Calculated properties

Compound	Symmetry	System	Functional	Result
Au₂CuGa₃Sn₃Zr₃	P1̄, #2	-2% biaxial strain in the (010) plane	PBEsol	lowest zone-center optical phonon frequency (negative if imaginary) 38.50 1/cm
Mg₄S₃Se₂Zn	R3m, #160	-1% biaxial strain in the (0001) plane	PBEsol	lowest zone-center optical phonon frequency (negative if imaginary) 32.94 1/cm; ε∞ (isotropic average) 4.832; mean long-wavelength refractive index 2.198; refractive index difference ne − no -0.045
Hf₂S₆Ti	P3̄m1, #164	-	rVV10	lowest zone-center optical phonon frequency (negative if imaginary) -81.86 1/cm
AlIn₂Mg	I4̄m2, #119	+3% biaxial strain in the (001) plane	PBEsol	lowest zone-center optical phonon frequency (negative if imaginary) 87.80 1/cm